Formula, Case, Theory, Remark, Result
wurtzite AlN co-doped with Be (16.7% of cation sites) and Ge (16.7% of cation sites), "zero pressure, one Al32Be8Ge8N48 SQS, single-domain state", r²SCAN+rVV10, not checked against measurements, C11 395 GPa; C12 128 GPa; C13 99 GPa; C33 389 GPa; C44 118 GPa
wurtzite Zn0.67Mg0.33O:Y with 12.5% cation-site substitution and 6.25% of cation sites vacant for charge compensation, "zero pressure, one Zn23Mg16Y6O48 SQS, single-domain state", r²SCAN+rVV10, not checked against measurements, C11 143 GPa; C12 93 GPa; C13 81 GPa; C33 143 GPa; C44 34 GPa
polar o-Hf0.5Zr0.5O2 co-doped on the cation sublattice with Ga (12.5%) and Nb (12.5%), "at zero stress, single quasirandom Hf12Zr12Ga4Nb4O64 supercell without domain walls, tensor axes: 1 long axis, 3 along P (P = 0 in fluorite)", r²SCAN+rVV10, not checked against measurements, C11 248 GPa; C22 353 GPa; C33 373 GPa; C23 120 GPa; C13 65 GPa; C12 83 GPa
"wurtzite ZnO with Mg on 25% of the cation sites, with the dopants confined to every second basal plane", "stress-free, Zn36Mg12O48 cell, single domain", PBEsol, not checked against measurements, C11 199 GPa; C12 118 GPa; C13 104 GPa; C33 196 GPa; C44 39 GPa
wurtzite AlN with Lu on 33.3% of the cation sites, "(0001) film at +1% biaxial strain, one quasi-random Al32Lu16N48 cell, single domain", r2SCAN, not checked against measurements, C11 274 GPa; C12 129 GPa; C13 122 GPa; C33 213 GPa; C44 96 GPa
wurtzite GaN co-doped with Mg (16.7% of cation sites) and Si (16.7% of cation sites), "(0001) monodomain film, in-plane biaxial strain +2%, a single quasi-random Ga32Mg8Si8N48 configuration", r²SCAN+rVV10, not checked against measurements, C11 308 GPa; C12 101 GPa; C13 93 GPa; C33 319 GPa; C44 99 GPa
polar orthorhombic (Pca21) ZrO2 with Ti on 12.5% of the cation sites, "stress-free, one quasi-random Zr28Ti4O64 cell, single domain, axis 1 the long one and 3 along the polarization as counted from fluorite", PBEsol, not checked against measurements, C11 263 GPa; C22 348 GPa; C33 338 GPa; C23 100 GPa; C13 57 GPa; C12 91 GPa
"Sc-substituted polar orthorhombic HfO2 with Sc on 6.25% of cation sites, having compensating vacancies on 1.56% and uncompensated vacancies on 1.56% of its O sites", "at zero stress, single quasirandom Hf30Sc2O62 supercell without domain walls, tensor axes: 1 long axis, 3 along P (P = 0 in fluorite)", r2SCAN, not checked against measurements, C11 372 GPa; C22 395 GPa; C33 396 GPa; C23 130 GPa; C13 111 GPa; C12 145 GPa
wurtzite AlN with Mg on 25% of the cation sites and Ta on 12.5% of the cation sites, "(0001) film at +2% biaxial strain, one quasi-random Al30Mg12Ta6N48 cell, single domain", PBEsol, not checked against measurements, C11 267 GPa; C12 112 GPa; C13 112 GPa; C33 146 GPa; C44 98 GPa
wurtzite AlN co-doped with Zn (16.7% of cation sites) and Ti (16.7% of cation sites), "(0001) monodomain film, in-plane biaxial strain -2%, a single quasi-random Al32Zn8Ti8N48 configuration", r²SCAN+rVV10, not checked against measurements, C11 367 GPa; C12 166 GPa; C13 128 GPa; C33 354 GPa; C44 88 GPa
"vacancy-compensated Ni-doped Pca2₁ Hf0.5Zr0.5O2, Ni on 6.25% of cation sites and vacancies on 3.12% of O sites", "at zero stress, single quasirandom Hf15Zr15Ni2O62 supercell without domain walls, tensor axes: 1 long axis, 3 along P (P = 0 in fluorite)", LDA, "not checked against measurements; the gap is narrow, which makes responses unsure", C11 368 GPa; C22 379 GPa; C33 387 GPa; C23 140 GPa; C13 129 GPa; C12 157 GPa
polar o-ZrO2 co-doped on the cation sublattice with Sr (3.12%) and Ta (6.25%), "at zero stress, single quasirandom Zr29Ta2SrO64 supercell without domain walls, tensor axes: 1 long axis, 3 along P (P = 0 in fluorite)", PBEsol, not checked against measurements, C11 349 GPa; C22 363 GPa; C33 348 GPa; C23 123 GPa; C13 108 GPa; C12 141 GPa
"w-Al0.75Sc0.25N:(Ca,O) with Ca substituting 2.08% of cations and O substituting 2.08% of anions", "zero pressure, one Al35Sc12CaN47O SQS, single-domain state", PBEsol, not checked against measurements, C11 301 GPa; C12 144 GPa; C13 127 GPa; C33 217 GPa; C44 94 GPa
"Pca2_1 Hf0.5Zr0.5O2:(Gd,Ce) with 6.25% Gd and 3.12% Ce on the cation sublattice and 1.56% charge-compensating V_O on the O sublattice", "at zero stress, single quasirandom Zr15Hf14Gd2CeO63 supercell without domain walls, tensor axes: 1 long axis, 3 along P (P = 0 in fluorite)", LDA, not checked against measurements, C11 384 GPa; C22 386 GPa; C33 379 GPa; C23 135 GPa; C13 136 GPa; C12 164 GPa
polar orthorhombic (Pca21) Hf0.5Zr0.5O2 with Ca on 3.12% of the cation sites and compensating vacancies on 1.56% of the O sites, "(001) film at -2% biaxial strain, one quasi-random Zr16Hf15CaO63 cell, single domain, axis 1 the long one and 3 along the polarization as counted from fluorite", r2SCAN, not checked against measurements, C11 428 GPa; C22 395 GPa; C33 418 GPa; C23 149 GPa; C13 137 GPa; C12 192 GPa
wurtzite GaN co-doped with Zn (4.17% of cation sites) and Ta (2.08% of cation sites), "zero pressure, one Ga45Zn2TaN48 SQS, single-domain state", LDA, not checked against measurements, C11 354 GPa; C12 138 GPa; C13 103 GPa; C33 389 GPa; C44 92 GPa